DFT results

Crystal & Symmetry & Theory & Atomic volume [Å³/atom] \\
\hline
hexagonal Al3BP4 & P6_3mc, #186 & DFT-r2SCAN & 18.1 \\
monoclinic AgAsCO & P2_1/m, #11 & rVV10 & 21.3 \\
monoclinic KZrAsO5 & C2/c, #15 & r2SCAN+rVV10 & 14.4 \\
tetragonal Nb2Ru & I4/mcm, #140 & DFT-PBEsol & 16.8 \\
tetragonal KAlSe2 & I4/mcm, #140 & DFT-PBEsol & 25.4 \\
rhombohedral Ta2CoAl3 & R-3m, #166 & r2SCAN+rVV10 & 14.4 \\
SrZnF5 & C2/c & PET-MAD-S 1.6 (machine-learned potential) & 15.7 \\
tetragonal Al3N2P & I-4m2, #119 & r2SCAN+D3(BJ) & 13.0 \\